DFT results

[PBEsol] diffusion of the O interstitial or interstitialcy along the (0001) twin boundary in WC-type TaN (remark: not checked against measurements): segregation energy from the same defect in bulk TaN (negative if bound) = 0.12 eV